Calculations on an O vacancy near the interface of orthorhombic Hf₀.₅Zr₀.₅O₂(100) on amorphous Al₂O₃ (a-Al₂O₃ side, 0.1 Å from interface 2, local coordination 2 Al + 1 Hf + 1 Zr) with hybrid DFT (HSE06) (remark: one site in one model; the glass itself may hold the carrier; a broken-symmetry spin state; this method missed its lab check) yield a trap energy above the o-Hf₀.₅Zr₀.₅O₂ valence band maximum, -1/-2 transition of 5.32 eV, a (-1/-2) defect level below E_C of o-Hf₀.₅Zr₀.₅O₂ of 0.25 eV, a thermodynamic transition level ε(-1/-2) relative to the valence band maximum of amorphous Al₂O₃ of 4.85 eV and an E_CBM(a-Al₂O₃) − ε(-1/-2) of 0.59 eV. With TASK, we obtain for O interstitial defect in the vicinity of the orthorhombic Hf₀.₅Zr₀.₅O₂(100)/a-SiO₂ interface (located 0.5 Å inside the amorphous SiO₂ layer from interface 2, coordinated by 1 O + 1 Zr at charge 0 and by 1 Hf + 1 Si + 1 Zr at charge -2) (remark: one site in one model; a metastable level in HSE06; the defect moves or rebonds away from this site; the same calculation in HSE06 missed its lab check) a trap energy above the o-Hf₀.₅Zr₀.₅O₂ valence band maximum, 0/-1 transition of 1.12 eV and a trap energy above the o-Hf₀.₅Zr₀.₅O₂ valence band maximum, -1/-2 transition of 0.99 eV.